Computed values

We ran r²SCAN on SrAg6P2 [P4/mmm] and found that its mean imaginary part of the interband dielectric function from 800 to 2500 nm is 31.
We ran r²SCAN on La3RhPt [P21/m] and found that its average La Bader charge is 1.20 e, its average Rh Bader charge is -1.64 e and its average Pt Bader charge is -1.97 e.